Calculated properties

Crystal & System & Method & Remark & Work function of the adsorbate-covered surface [eV] \\
\hline
Ir(111) slab with a p(2×2) array of O adatoms in threefold fcc positions (¼ monolayer) & reacted Cl2 (split into 2 × Cl (on Ir)), adsorption density 0.98 nm⁻² & r2SCAN on r2SCAN+rVV10 geometries & other products may be lower & 6.07 \\
Ru(0001)-(2×2) with 0.25 ML of O in hcp sites & reacted InCl3 (split into In (on Ru) and 3 × Cl (on Ru)), adsorption density 0.99 nm⁻² & r2SCAN on r2SCAN+rVV10 geometries & other products may be lower & 5.47 \\
bare CoSi2(111), ending in a Si-Co-Si trilayer & intact adsorbed NH, coverage 0.91 per nm² & r2SCAN on r2SCAN+rVV10 geometries & a bond of the surface opens & 4.86 \\
uncovered (110) face of molybdenum & intact adsorbed Ti(NMe2)4, adsorption density 0.89 nm⁻² & r2SCAN on r2SCAN+rVV10 geometries & - & 3.04 \\